Computed values

Calculations on the (110) surface of Ti5S4 [I4/m] (13.2 Å film) with HSE06 hybrid DFT (remark: doubtful: it includes the strain energy of another functional's geometry) yield an E_surf of 0.6 J/m2.
Calculations on Ba2Cu4Zn5 (100) [C2/m] (5.1 Å film) with r²SCAN+SOC (remark: doubtful: it includes the strain energy of another functional's geometry) yield an E_surf of 0.7 J/m2.
Calculations on ordered Hg0.2Zn0.8Se0.4Te0.6 (11-20) [R3m] (6.3 Å film) with HSE06 hybrid DFT yield an E_surf of 0.2 J/m2.
With r2SCAN meta-GGA, we obtain for CaZnPtGe2 (100) [I-4m2] (4.2 Å film) an E_surf of 0.9 J/m2.
With SevenNet-l3i5 (machine-learned potential), we obtain for the (010) surface of Sr2Ni2Sn2N [C2/m] (6.2 Å film) an E_surf of 0.8 J/m2.
With HSE06 hybrid DFT, we obtain for the (101) surface of BaCa [P4/nmm] (8.3 Å film) (remark: doubtful: it includes the strain energy of another functional's geometry) an E_surf of 0.4 J/m2.
Calculations on TaGe (001) [P2_13] (12.7 Å film) with r2SCAN meta-GGA yield an E_surf of 2.0 J/m2.
Calculations on BaPdGe (001) [P2_13] (13.5 Å film) with GGA-PBEsol yield an E_surf of 1.0 J/m2.